Computed values

r2SCAN meta-GGA gives off-center O on Al's site in tetragonal Al3Zr in I4/mmm (Al on 4c sites, Al3Zr prototype (D0_23)) (remark: not checked against measurements) a formation energy relative to that of O's most stable site (extreme Al-rich limit, where a native defect costs no energy) of 2.89 eV, a formation energy relative to that of O's most stable site (extreme Zr-rich limit, where a native defect costs no energy) of 1.17 eV and a formation energy relative to that of O's most stable site (chemical potentials midway between their two extremes) of 1.64 eV.